Simulation summary

Crystal	Case	Functional	Remark	Result
CF2/wz-ZnO(10-10), hydroxylated (terminal OH: 3.0 nm⁻², bridging OH: 3.0 nm⁻², H2O: 3.0 nm⁻²)	coverage 0.75 per nm², intact	r²SCAN+rVV10	at best metastable, as a reacted form is lower in r2SCAN+rVV10; a bond of the surface opens	shortest bond from adsorbate C to surface Zn 1.99 Å; shortest bond from adsorbate C to surface O 1.36 Å; largest change in C-F bond length on adsorption 0.117 Å
AlEt3 adsorbed on bare amorphous InGaZnO4	coverage 0.86 per nm², intact	r²SCAN+rVV10	one small patch, and a learned potential made the glass; at best metastable, as a reacted form is lower in r2SCAN+rVV10	shortest bond from adsorbate C to surface Zn 2.09 Å; shortest bond from adsorbate Al to surface O 1.82 Å; largest change in Al-C bond length on adsorption 0.312 Å; largest change in C-H bond length on adsorption 0.014 Å